First-principles data

Within r2SCAN+rVV10, one S atom on free-standing monolayer 1H-MoS2 with O in place of one S of the upper face (at the penetration transition state) (remark: bonds of the sheet break open; the guest pulls one of the sheet's atoms from its place; changing places with one of the sheet's atoms may be far easier) is found to have a deformation energy E$_{def}$ of the sheet of 7.63 eV and a total m$_{spin}$ of 0.00 μ_B.

Sr single atom on freestanding graphene with a one-hexagon pore whose 6 edge atoms are singly passivated by F (at the saddle point for penetration through the sheet) was studied in r2SCAN+rVV10, where its sheet deformation energy equals 3.70 eV.